Calculated properties

Compound; Case; Functional; Remark; Result
BNH₃F₃(cr); crystalline molecular solid, Pbca phase, Z = 8 per primitive cell; r²SCAN+rVV10//rev-vdW-DF2; "the same calculation in rev-vdW-DF2 missed its lab check on differences between like compounds; the molecule's bonding changes as it leaves the crystal"; "static sublimation energy without vibrational contributions 132.0 kJ mol⁻¹; solid-to-gas enthalpy change at 298 K 125.9 kJ mol⁻¹"
sublimation 1/2 In2(C7H16NO)2(tBu)4(s) → InC15H34NO(g) (C7H16NO has SMILES CC(C)(C)NCCC[O-]); ordered model of a disordered molecular solid, space group C2/c, 4 formula units in the primitive cell, assumed isostructural with the gallium analog; rev-vdW-DF2; "this method missed its lab check on differences between like compounds; this functional's sublimation energies depend on the pseudopotentials"; "static sublimation energy without vibrational contributions 130.5 kJ mol⁻¹; sublimation enthalpy at 298 K from the static energy with a −2RT correction 125.5 kJ mol⁻¹"
solid Zr(C8H14NO2)2(NEt2)2 (C8H14NO2 has SMILES COCCN=C(C)C=C(C)[O-]); molecular crystal, space group P21/c, Z = 4 in the primitive cell; PBE0-D4//rev-vdW-DF2; the same calculation in rev-vdW-DF2 missed its lab check on differences between like compounds; "static sublimation energy without vibrational contributions 125.5 kJ mol⁻¹; sublimation enthalpy at 298 K from the static energy with a −2RT correction 120.5 kJ mol⁻¹; D4 vdW part of the vibrationless sublimation energy 155.5 kJ mol⁻¹"
sublimation Ga2(C6H15OSi)4H2(s) → Ga2(C6H15OSi)4H2(g) (C6H15OSi has SMILES CC(C)(C)[Si](C)(C)[O-]); molecular crystal, space group Pbcn, 4 formula units per primitive cell, hypothetical packing copied from the Al analogue; r²SCAN-D4//rev-vdW-DF2; the same calculation in rev-vdW-DF2 missed its lab check on differences between like compounds; "static sublimation energy without vibrational contributions 138.3 kJ mol⁻¹; sublimation enthalpy at 298 K from the static energy with a −2RT correction 133.4 kJ mol⁻¹; D4 vdW part of the vibrationless sublimation energy 107.5 kJ mol⁻¹"
solid Co(C12H15Si)(cod) (C12H15Si has SMILES C[Si](C)(C)[c-]1ccc2ccccc21); crystalline molecular solid, Pbca phase, Z = 8 per primitive cell; r²SCAN+rVV10//rev-vdW-DF2; the same calculation in rev-vdW-DF2 missed its lab check on differences between like compounds; "static sublimation energy without vibrational contributions 127.3 kJ mol⁻¹; sublimation enthalpy at 298 K from the static energy with a −2RT correction 122.3 kJ mol⁻¹"
sublimation Al2(C6H14NO)2(tBu)4(s) → Al2(C6H14NO)2(tBu)4(g) (C6H14NO has SMILES CC(C)(C)NCC[O-]); molecular crystal, space group P21/c, Z = 2 in the primitive cell, hypothetical structure based on the Ga analogue; rev-vdW-DF2; "this method missed its lab check on differences between like compounds; this functional's sublimation energies depend on the pseudopotentials"; "static sublimation energy without vibrational contributions 166.3 kJ mol⁻¹; sublimation enthalpy at 298 K from the static energy with a −2RT correction 161.3 kJ mol⁻¹; intermolecular cohesive energy (molecules fixed in their crystal conformation) 174.8 kJ mol⁻¹; molecular relaxation energy (gas-phase minimum minus isolated molecule at its crystal geometry) -8.6 kJ mol⁻¹"
solid Ga2(C8H5F3NO)2(OtBu)4 (C8H5F3NO has SMILES [O-]C(=Cc1ccccn1)C(F)(F)F); molecular crystal, space group P21/c, 4 formula units per primitive cell, hypothetical packing copied from the Al analogue; r²SCAN-D4//rev-vdW-DF2; the same calculation in rev-vdW-DF2 missed its lab check on differences between like compounds; "static sublimation energy without vibrational contributions 150.7 kJ mol⁻¹; sublimation enthalpy at 298 K from the static energy with a −2RT correction 145.7 kJ mol⁻¹; D4 vdW part of the vibrationless sublimation energy 105.6 kJ mol⁻¹"
solid Sm(hfac)3(C3H4N2)2 (C3H4N2 has SMILES c1cn[nH]c1); molecular crystal, space group P21/c, Z = 4 in the primitive cell; r²SCAN-D4//rev-vdW-DF2; the same calculation in rev-vdW-DF2 missed its lab check on differences between like compounds; "static sublimation energy without vibrational contributions 146.1 kJ mol⁻¹; sublimation enthalpy at 298 K from the static energy with a −2RT correction 141.2 kJ mol⁻¹; D4 vdW part of the vibrationless sublimation energy 94.9 kJ mol⁻¹"
solid In(C9H16NO2)3 (C9H16NO2 has SMILES CCOCCN=C(C)C=C(C)[O-]); molecular crystal, space group P21/c, Z = 4 in the primitive cell, hypothetical structure based on the Ga analogue; PBE0-D4//rev-vdW-DF2; the same calculation in rev-vdW-DF2 missed its lab check on differences between like compounds; "static sublimation energy without vibrational contributions 144.0 kJ mol⁻¹; sublimation enthalpy at 298 K from the static energy with a −2RT correction 139.1 kJ mol⁻¹; D4 vdW part of the vibrationless sublimation energy 163.5 kJ mol⁻¹"
the sublimation Na4(C8H6F6NO)4(s) → Na4(C8H6F6NO)4(g) (C8H6F6NO has SMILES C=CCN=C(C=C([O-])C(F)(F)F)C(F)(F)F); molecular crystal, space group P21/c, 4 formula units per primitive cell, an ordered model of a disordered crystal; rev-vdW-DF2; "this method missed its lab check on differences between like compounds; this functional's sublimation energies depend on the pseudopotentials"; "static sublimation energy without vibrational contributions 174.0 kJ mol⁻¹; sublimation enthalpy at 298 K from the static energy with a −2RT correction 169.1 kJ mol⁻¹; intermolecular cohesive energy (molecules fixed in their crystal conformation) 201.6 kJ mol⁻¹; molecular relaxation energy (gas-phase minimum minus isolated molecule at its crystal geometry) -27.5 kJ mol⁻¹"
solid Ti(C18H15As)2Cl4 (C18H15As has SMILES c1ccc([As](c2ccccc2)c2ccccc2)cc1); molecular crystal, space group P-1, Z = 1 per primitive cell, ordered model of a disordered crystal; r²SCAN+rVV10//rev-vdW-DF2; the same calculation in rev-vdW-DF2 missed its lab check on differences between like compounds; "static sublimation energy without vibrational contributions 255.9 kJ mol⁻¹; solid-to-gas enthalpy change at 298 K 252.1 kJ mol⁻¹"
solid La(C5Me5)2(C5HMe4) (C5HMe4 has SMILES Cc1c(C)c(C)[cH-]c1C); molecular crystal, space group P-1, Z = 4 in the primitive cell, hypothetical structure based on the Dy analogue; PBE0-D4//rev-vdW-DF2; the same calculation in rev-vdW-DF2 missed its lab check on differences between like compounds; "static sublimation energy without vibrational contributions 115.2 kJ mol⁻¹; sublimation enthalpy at 298 K from the static energy with a −2RT correction 110.2 kJ mol⁻¹; D4 vdW part of the vibrationless sublimation energy 151.1 kJ mol⁻¹"
sublimation Ca2(C9H21N2O)2(hmds)2(s) → Ca2(C9H21N2O)2(hmds)2(g) (C9H21N2O has SMILES CCC([O-])(CN(C)C)CN(C)C); molecular crystal, space group Pbca, 4 formula units per primitive cell, hypothetical packing copied from the Sr analogue; r²SCAN+rVV10//rev-vdW-DF2; the same calculation in rev-vdW-DF2 missed its lab check on differences between like compounds; "static sublimation energy without vibrational contributions 201.7 kJ mol⁻¹; sublimation enthalpy at 298 K from the static energy with a −2RT correction 196.8 kJ mol⁻¹"
the sublimation 1/2 Hf2(C6H15NSi)2(NMe2)4(s) → HfC10H27N3Si(g) (C6H15NSi has SMILES CC[Si]([N-2])(CC)CC); molecular crystal, space group P21/c, 2 formula units per primitive cell, hypothetical packing copied from the Ti analogue; r²SCAN+rVV10//rev-vdW-DF2; the same calculation in rev-vdW-DF2 missed its lab check on differences between like compounds; "static sublimation energy without vibrational contributions 362.5 kJ mol⁻¹; solid-to-gas enthalpy change at 298 K 360.2 kJ mol⁻¹"
solid Dy(bipy)(hfac)3; molecular crystal, P21/c, Z = 8 (primitive cell), ordered model of the disordered structure; r²SCAN-D4//rev-vdW-DF2; the same calculation in rev-vdW-DF2 missed its lab check on differences between like compounds; "static sublimation energy without vibrational contributions 161.3 kJ mol⁻¹; sublimation enthalpy at 298 K from the static energy with a −2RT correction 156.3 kJ mol⁻¹; D4 vdW part of the vibrationless sublimation energy 104.5 kJ mol⁻¹"
solid C9H20BN (SMILES [BH3-][N+]12CCCCC1CCCC2); orthorhombic molecular crystal, Pnma (No. 62), Z = 4; r²SCAN+rVV10//rev-vdW-DF2; the same calculation in rev-vdW-DF2 missed its lab check on differences between like compounds; "static sublimation energy without vibrational contributions 99.5 kJ mol⁻¹; solid-to-gas enthalpy change at 298 K 94.4 kJ mol⁻¹"
sublimation 1/2 Al2(C8H18As)2(Et)4(s) → AlAsC12H28(g) (C8H18As has SMILES CC(C)(C)[As-]C(C)(C)C); molecular crystal, space group P2/c, Z = 2 in the primitive cell, hypothetical structure based on the In analogue; r²SCAN+rVV10//rev-vdW-DF2; the same calculation in rev-vdW-DF2 missed its lab check on differences between like compounds; "static sublimation energy without vibrational contributions 190.5 kJ mol⁻¹; sublimation enthalpy at 298 K from the static energy with a −2RT correction 185.5 kJ mol⁻¹"
solid Lu(C8H17N2)3 (C8H17N2 has SMILES CC[N-]C(C)=NC(C)(C)C); molecular crystal, space group P21/c, Z = 4 in the primitive cell, hypothetical structure based on the Gd analogue; rev-vdW-DF2; "this method missed its lab check on differences between like compounds; this functional's sublimation energies depend on the pseudopotentials"; "static sublimation energy without vibrational contributions 149.4 kJ mol⁻¹; sublimation enthalpy at 298 K from the static energy with a −2RT correction 144.4 kJ mol⁻¹; intermolecular cohesive energy (molecules fixed in their crystal conformation) 160.5 kJ mol⁻¹; molecular relaxation energy (gas-phase minimum minus isolated molecule at its crystal geometry) -11.1 kJ mol⁻¹"
solid Er(C14H26NO2)3 (C14H26NO2 has SMILES COCCN=C(C=C([O-])C(C)(C)C)C(C)(C)C); molecular crystal, space group P21/c, Z = 4 in the primitive cell; r²SCAN+rVV10//rev-vdW-DF2; the same calculation in rev-vdW-DF2 missed its lab check on differences between like compounds; "static sublimation energy without vibrational contributions 194.2 kJ mol⁻¹; sublimation enthalpy at 298 K from the static energy with a −2RT correction 189.2 kJ mol⁻¹"
solid Y(C11H24N3)(C5H5)2 (C11H24N3 has SMILES CC(C)[N-]C(=NC(C)(C)C)NC(C)C); molecular crystal, space group Pbca, 8 formula units per primitive cell, hypothetical packing copied from the Er analogue; r²SCAN+rVV10//rev-vdW-DF2; the same calculation in rev-vdW-DF2 missed its lab check on differences between like compounds; "static sublimation energy without vibrational contributions 141.8 kJ mol⁻¹; sublimation enthalpy at 298 K from the static energy with a −2RT correction 136.8 kJ mol⁻¹"
sublimation Li2(C11H25N2Si)2(s) → Li2(C11H25N2Si)2(g) (C11H25N2Si has SMILES CC(C)[N-][Si](C)(C)CN1CCCCC1); molecular crystal, space group C2/c, Z = 2 in the primitive cell; PBE0-D4//rev-vdW-DF2; the same calculation in rev-vdW-DF2 missed its lab check on differences between like compounds; "static sublimation energy without vibrational contributions 126.7 kJ mol⁻¹; sublimation enthalpy at 298 K from the static energy with a −2RT correction 121.7 kJ mol⁻¹; D4 vdW part of the vibrationless sublimation energy 153.2 kJ mol⁻¹"
sublimation Al2(C6H14NO)2(Me)4(s) → Al2(C6H14NO)2(Me)4(g) (C6H14NO has SMILES CC(C)N([O-])C(C)C); molecular solid, P-1, 1 f.u. per primitive cell; r²SCAN-D4//rev-vdW-DF2; the same calculation in rev-vdW-DF2 missed its lab check on differences between like compounds; "static sublimation energy without vibrational contributions 113.0 kJ mol⁻¹; solid-to-gas enthalpy change at 298 K 110.4 kJ mol⁻¹; D4 vdW part of the vibrationless sublimation energy 78.1 kJ mol⁻¹"
solid W(iPr-amd)(C5Me5)(C3H9NSi) (C3H9NSi has SMILES C[Si](C)(C)[N-2]); molecular crystal, space group P21/c, 8 formula units per primitive cell; PBE0-D4//rev-vdW-DF2; the same calculation in rev-vdW-DF2 missed its lab check on differences between like compounds; "static sublimation energy without vibrational contributions 116.8 kJ mol⁻¹; sublimation enthalpy at 298 K from the static energy with a −2RT correction 111.9 kJ mol⁻¹; D4 vdW part of the vibrationless sublimation energy 134.0 kJ mol⁻¹"
solid Sc(C5H4SiMe3)3 (C5H4SiMe3 has SMILES C[Si](C)(C)c1cc[cH-]c1); molecular crystal, space group Pbca, 8 formula units per primitive cell, hypothetical packing copied from the Lu analogue; rev-vdW-DF2; "this method missed its lab check on differences between like compounds; this functional's sublimation energies depend on the pseudopotentials"; "static sublimation energy without vibrational contributions 150.6 kJ mol⁻¹; sublimation enthalpy at 298 K from the static energy with a −2RT correction 145.6 kJ mol⁻¹; intermolecular cohesive energy (molecules fixed in their crystal conformation) 162.9 kJ mol⁻¹; molecular relaxation energy (gas-phase minimum minus isolated molecule at its crystal geometry) -12.3 kJ mol⁻¹"